DFT results

| Formula | Space group | Method | net spin moment [Bohr magnetons per atom] |
|---|---|---|---|
| TiGeO4 | P-42_1m | r2SCAN | 0.00 |